* pre-reactive complex for the protonolysis reaction GaF3 + CH3OH → Ga(CH3O)F2 + HF in the gas phase, S = 0: ωB97X-D3(BJ) H-F distance (bond that the reaction forms) 2.60 Å, H-F Mayer bond order (bond that the reaction forms) 0.00